Calculated properties

Q: What does a mean-field microkinetic model on optB88-vdW//rev-vdW-DF2 (worse than guessing on published processes) give for thermal ALD of Rh on Rh(111) from Rh(acac)(CO)2, then H2 (doses: 10 Pa for 2 s then 100 Pa for 10 s, with 5 s purges, acac: acetylacetonate) (remark: this model missed its lab check; the model has no sink for the precursor's carbon, so any that stays limits growth; self-limited growth)?
A: The net Rh atom uptake per ALD cycle at 200 °C is 5.5 atoms/nm².

Q: What does a mean-field microkinetic model on RPBE//rev-vdW-DF2 (worse than guessing on published processes) give for RhSi deposition by thermal ALD on (011)-oriented, silicon-terminated RhSi (isostructural with MnP, b < a < c) exposed successively to RhF₆, SiCl₄ and H₂ in each cycle (doses: 10 Pa for 2 s then 100 Pa for 10 s then 100 Pa for 10 s, with 5 s purges) (remark: this model missed its lab check; saturation is unsure, as dense layers rebuild the surface; self-limited growth, off the film's composition)?
A: The net Rh atom uptake per ALD cycle at 100 °C is 0.83 atoms/nm² and the net Si atom uptake per ALD cycle at 100 °C is 0.00 atoms/nm².